DFT results

Calculations on CrPd2Rh [P4/mmm] (on the lattice of CrNi2Rh) with TM yield a net moment of 0.48 μB/atom.
With r²SCAN+rVV10, we obtain for Nb4Mo3Co2 [P-3m1] a net moment of 0.37 μB/atom.
Calculations on MnRu2Sb [Fm-3m] with LDA yield a net moment of 1.00 μB/atom.
With r2SCAN, we obtain for Gd2NiAl4Si2 [I4/mmm] a net moment of 1.61 μB/atom.
Calculations on chromium diarsenide (CrAs2) [Pa-3] with r2SCAN yield a net moment of 0.98 μB/atom.
Calculations on C14H16Cu2N8S4 [P-1] (under 1.5 GPa) with HLE16 yield a net moment of 0.05 μB/atom.
Calculations on MnSb4Se7 [C2/m] (spins parallel) with sX-LDA yield a net moment of 0.42 μB/atom.
Calculations on CoFe5 [Amm2] with PBEsol (remark: doubtful) yield a net moment of 0.07 μB/atom.
With PBEsol+SOC, we obtain for UFeAs2 [P4/nmm] (remark: doubtful) a net moment of 0.01 μB/atom.
With r2SCAN, we obtain for Mn2NiPd3 [C2/m] a net moment of 1.64 μB/atom.
With HISS, we obtain for Au3Co4CuNi2Pt6 [P1] a net moment of 0.73 μB/atom.
Calculations on cobalt monoboride (CoB) [P-6m2] (lattice fixed to that of RuB) with mTASK yield a net moment of 0.60 μB/atom.
Calculations on Cu2Te3V [P21/m] with LDA yield a net moment of 0.20 μB/atom.
With PBEsol, we obtain for trimanganese silicide (Mn3Si) [Pm-3n] (under 2 GPa) a net moment of 0.39 μB/atom.
With r²SCAN+rVV10, we obtain for CoMo7 [Im-3m] a net moment of 0.32 μB/atom.
With mBEEF, we obtain for NpSb [P4/mmm] a net moment of 2.32 μB/atom.
With OFR2, we obtain for Fe9Hf2Sc [R-3m] a net moment of 1.22 μB/atom.
With vdW-DF-cx, we obtain for MnO4Ta [P2/c] a net moment of 0.67 μB/atom.
Calculations on CoFe8Pt3 [P2/m] with HSEsol yield a net moment of 2.37 μB/atom.
With PBEsol, we obtain for iron monoaluminide (FeAl) [Pm-3m] (uniaxial strain ∥ [110]: -1%) a net moment of 0.34 μB/atom.
Calculations on FePd6Ru [P4/mmm] with PBEsol+SOC (remark: doubtful) yield a net moment of 0.30 μB/atom.
Calculations on Al4Ce2PdPt5 [Cmmm] with r2SCAN yield a net moment of 0.18 μB/atom.
With r2SCAN, we obtain for LaFe2Si2N [Cmmm] (remark: not the ground state) a net moment of 0.00 μB/atom.
Calculations on B2Ba2CoO6 [R-3m] (under biaxial strain of +2.4% in the (0001) plane) with PBEsol yield a net moment of 0.27 μB/atom.